formula; symmetry; method; remark; max. atomic spin moment ms [μ_B]
RbK2Mn2F7; I4/mmm; WC; not the ground state; 4.594